First-principles data

hexagonal lanthanum oxide, silicon substituting for lanthanum, charge +1, nearly C3v symmetry by HSE06 at r2SCAN's lattice -> average distance between the defect Si atom and 4 neighboring O atoms 1.653 Å